{"formula": "Ta(NtBu)(NEt2)3 adsorbed on Si(100)-(2×1), with one NH2 and one H on each dimer, and every NH2 on the same side of the row", "case": "coverage 0.42 per nm², intact", "xc": "RPBE-D3//r²SCAN+rVV10", "remark": "not checked against measurements", "adsorption energy (negative if bound) [eV]": -0.85}